First-principles data

With SCAN+rVV10, we obtain for a sheet of InGa3Se4 (Cm) (1 layer) a calculated smallest direct gap of 2.196 eV.
With HSE06 hybrid DFT, we obtain for C_O (site 5 of 5) in Y2GeO5 (yttrium oxyorthogermanate) (C2/c) (1 in every 20 substituted) a calculated widest gap near the Fermi level of 3.023 eV, a calculated gap between filled and empty levels of 3.023 eV, a net spin moment of the cell of 2 μB and a largest spin moment on one atom of 1.024 μB.